* Nb2GaSb3 in P-4m2: r²SCAN net spin moment 0.00 μB/atom